First-principles data

| crystal | functional | remark | hopping barrier along the easiest diffusion direction [eV] |
|---|---|---|---|
| single Pt adatom on Pt(111) under 3% biaxial tensile strain | r²SCAN+rVV10 | not checked against measurements; the slab's magnetism may be an artefact | 0.492 |